Formula & System & Method & Remark & ¹⁷O quadrupole coupling constant (C_Q) [MHz] & η (EFG) \\
\hline
amorphous form of InGaZnO4 & O atom (bonded to 1 In, 1 Ga and 1 Zn at 1.83 to 2.18 Å), defect-free quenched configuration #4 & DFT (r2SCAN) & such values missed their lab check; a learned potential made the glass & 5.27 & 0.13 \\